Computed values

## BaSrAuAs (F-43m), on the lattice of BaSrAuSb
WC results
calculated smallest direct gap: 0.840 eV